Simulation summary

α-quartz O2Si, Mg–N defect pair (Mg(Si)–N(O)), charge -1, spin 1, about C1 symmetry, nucleus: O with 2 Si at 1.60 to 1.62 Å, 2.71 Å from the atom with the most spin / HSE06 / net p spin on the atom (in its PAW sphere) 0.012 electrons
monoclinic HfO2 (P21/c), Ti–vacancy defect pair (Ti(Hf)–V(O)), charge -1, spin 1/2, on the O site with 3 Hf at a mean 2.08 Å, about C1 symmetry, nucleus: O with 2 Hf at 2.02 to 2.03 Å and 1 Ti at 2.06 Å, 2.06 Å from the atom with the most spin / HSE06 / net p spin on the atom (in its PAW sphere) -0.005 electrons